harmonic transition-state theory on RPBE//rev-vdW-DF2 predicts that the surface reaction SiCl2CH3(a) → CH3(a) + SiCl2(a) over Si-terminated IrSi(011) (axes b < a < c) has a log10 of the forward rate constant in s⁻¹ at 200 °C of 2.9, a log10 of the forward rate constant in s⁻¹ at 300 °C of 4.6, a log10 of the forward rate constant in s⁻¹ at 400 °C of 5.8 and a common logarithm of the rate constant of the back reaction in s⁻¹ per site, at 300 °C and unit coverages of 0.0.
r2SCAN with HSE06 band edges predicts that the Ge(C) defect in beta-silicon carbide (remark: a further charge may be stable) has a maximum stable charge state, q_max of 1 e and a q_min (lowest stable charge state) of 0.00 e.
LAK on r2SCAN geometries predicts that a Ga atom (neighbours O at 1.80, 1.81, 1.84 and 1.95 Å; nearest metal Zn at 3.06 Å; 2.32 Å from the defect) at interstitial H (charge +1; as a hydroxyl; nearest metals Ga at 2.3 Å, Zn at 2.6 Å, Zn at 2.9 Å, Zn at 3.6 Å and Zn at 3.6 Å) in low-density a-InGaZnO4 (ρ = 5.53 g/cm³) (remark: such values missed their lab check; a learned potential made the glass; includes a lasting rearrangement of the glass) has a nuclear quadrupole coupling constant C_Q of ⁷¹Ga of 22.6 MHz and an asymmetry parameter η of the electric field gradient tensor of 0.32.
ωB97M-V/SMD//B3LYP-D4 predicts that the third transition state in the aqueous cleavage of the Si-C bond of Si(OH)F2-CH3 (a cluster model of a low-k organosilicate) by HF2⁻ (3 further explicit waters, etchant at 1 mol/L, associative path; at this point: 3 H transfers) has a Wiberg index of the scissile Si–C bond to the leaving group of 0.69, an IAO partial charge of the central Si of 1.87 e and an IAO atomic charge on the departing C atom of -0.93 e.
B3LYP-D4/C-PCM predicts that the aqueous cleavage of the Ge-O bond of Ge(OH)3-OSiH3 (a cluster model of SiGe's oxide) by HF (3 further explicit waters, etchant at 1 mol/L, associative path) (remark: this method missed its lab check) has a Gibbs energy change at 25 °C on going from the structure at the foot of the ωB97M-V barrier to the one at its top of 35.6 kJ mol⁻¹.
transition-state theory on rev-vdW-DF2//r2SCAN+rVV10 gives the reaction [C2H5S]* + Ru(tmm)(CO)3 → [C2H5S]Ru(tmm)(CO)2* + CO (Ru(tmm)(CO)3 = tricarbonyl(trimethylenemethane)ruthenium) at a full inhibitor layer of ethanethiol (bound by EtSH → C2H5S* + ½ H2; 6.3 per nm²) on clean (0001) facet of Ru (1.57 nm² supercell, gas pressure 10 Pa) (remark: not checked against measurements; from a constrained structure, not a true saddle; the final products' energy is unknown; with estimated vibrations) a log10 of net reaction events per site per second at 150 °C, disregarding competing reactions of -60.8, a log10 of net reaction events per site per second at 250 °C, disregarding competing reactions of -49.4 and a log10 of net reaction events per site per second at 350 °C, disregarding competing reactions of -41.6.
r2SCAN+rVV10 gives HfCl4 adsorbed on amorphous HfO2 with 6.7 OH per nm² (coverage 0.84 per nm², intact) (remark: one small patch, and a learned potential made the glass) an energy cost of deforming the surface to its adsorbed geometry of 1.55 eV, a molecular deformation energy on adsorption of 1.54 eV, an E_int between the deformed adsorbate and surface of -5.94 eV, a non-local van der Waals contribution to the adsorption energy of -0.52 eV, a change in zero-point vibrational energy on adsorption of 0.02 eV and a highest harmonic vibrational frequency of the adsorbate of 348 cm-1.
PBEsol on rescaled r2SCAN geometries (VASP) predicts that Ge substituting for P at the (111) coherent twin boundary in GaP (gallium(III) phosphide) [F-43m] (rotation twin, q = -1, ΔE = E(defect at twin) − E(defect in bulk on the polar fault's lower-energy side)) (remark: not checked against measurements; uncertain by about 0.005 eV from the potential step across the fault) has an E_seg (hexagonal stacking, 1.2 Å from the fault midplane toward the cation face) of 0.003 eV, a site energy E_site in cubic (ABC) stacking at a distance of 2.0 Å from the central plane of the fault in the anion-face direction of 0.006 eV and a site energy at 4.3 Å from the fault center toward the cation face (cubic stacking) of -0.001 eV.
RPBE gives a perfect crystal of fcc Cu (tensile test along the (113) normal at 0 K with fixed in-plane lattice parameters and no shear, slip prevented by using the smallest cell, tension taken as positive) a normal stress σ at a strain of 30% of 17.5 GPa, a normal stress σ at a strain of 33% of 17.4 GPa and a normal stress σ at a strain of 36% of 17.3 GPa.
r2SCAN+rVV10 gives pyrrole adsorbed on hydroxylated α-Al2O3(0001), with 15.3 bridging OH per nm² (0.73 intact molecules per nm²) (remark: not checked against measurements) an Ead (negative values indicate attraction to the surface) of -0.66 eV.
PBEsol on r2SCAN geometries predicts that a recoiling N atom in Si3N4 (β-Si3N4 structure, off the threefold axes, bonded to 3 Si, 182-atom cell at 0 K, kicked about 3° off the line of one of its bonds, towards that neighbour, 3° from pointing at a bonded neighbour, 90° from the c axis, on a line that passes 0.1 Å from the Si atom 1.7 Å ahead, one trajectory after a recoil of 46.9 eV) (remark: not checked against measurements) has a stored energy of the relaxed damage of 9.32 eV.
transition-state theory on r2SCAN+rVV10 predicts that Si3H8 adsorbed on amorphous SiO2 with 4.1 OH per nm² (1.45 nm² cell) (remark: not checked against measurements; one patch of a glass that a learned potential made; the slab has a lower form) has an Arrhenius parameter Ea of molecular desorption at 250 °C of 0.53 eV, a log10 of the pre-exponential for desorption of the adsorbed molecule without reaction, in s⁻¹, at 250 °C of 17.1, a log10 of the molecular desorption rate constant in s⁻¹ at 150 °C of 10.8, a log10 of the molecular desorption rate constant in s⁻¹ at 250 °C of 12.0 and a log10 of the molecular desorption rate constant in s⁻¹ at 350 °C of 12.8.